Computed values

Within r2SCAN, LuCoIn2 [Cmcm, No. 63] is found to have a formation energy from the elements of -0.27 eV atom⁻¹. Within r2SCAN+U, Ga2Mo4O9 [P-3, No. 147] is found to have a formation energy from the elements of -1.99 eV atom⁻¹. Within r2SCAN+rVV10, the (20-21) surface of NaHgAs [P-62m] (remark: perhaps lowered by a distortion) is found to have a surface formation energy of 0.49 J/m^2. Within r2SCAN, Ta4CoN2 [Cmcm, No. 63] is found to have a D_calc of 14.97 g/cm³, an energy above the convex hull of competing phases of 96 meV/atom, an E_coh of 7.40 eV atom⁻¹ and a density of states at the Fermi level of 0.41 per eV per atom. Within r2SCAN+rVV10, Zr2Te3F2 [P-1, No. 2] is found to have a D_calc of 5.74 g/cm³, an energy above the convex hull of competing phases of 34 meV/atom, an E_coh of 5.14 eV atom⁻¹ and a density of states at the Fermi level of 0.09 per eV per atom. Within r2SCAN, YScMnNiIr [C2, No. 5] is found to have a net magnetization of 0.00 Bohr magnetons per atom. Within r2SCAN, ThCo3 [R-3m] is found to have an atomic volume of 15.2 A^3/atom. V4O5 [I4/m, No. 87] was studied in r2SCAN, where its modulus of rigidity equals 100 GPa and its modulus of elasticity equals 255 GPa. InIrTe [P3m1, No. 156] was studied in r2SCAN+rVV10, where its atomic volume equals 23.1 A^3/atom. Within r2SCAN, Mo2SiO5 [I41md] (no spin) is found to have a formation energy from the elements of -1.99 eV atom⁻¹. ReB2-type MnB2 [P63/mmc, No. 194] was studied in r2SCAN, where its D_calc equals 5.53 g/cm³, its energy above the convex hull of competing phases equals 107 meV/atom, its E_coh equals 5.44 eV atom⁻¹ and its density of states at the Fermi level equals 0.23 per eV per atom. In the lab, MnB2 (P6/mmm) shows a density of 5.3 g/cm³. FrDy2AlO5 [R-3c, No. 167] was studied in r2SCAN, where its atomic volume equals 15.2 A^3/atom. The (10-1) surface of CdBr2Cl3 [P-1] was studied in r2SCAN+rVV10, where its surface formation energy equals 0.20 J/m^2. the (11-20) HgGaAsPo surface [P3m1, No. 156] was studied in r2SCAN, where its surface formation energy equals 0.07 J/m^2. ScHfPt2GeAs [P21/m] was studied in r2SCAN+D4, where its formation energy from the elements equals -1.07 eV atom⁻¹. Hg2Ni2O7 [Fd-3m, No. 227] was studied in r2SCAN, where its modulus of rigidity equals 72 GPa and its modulus of elasticity equals 192 GPa.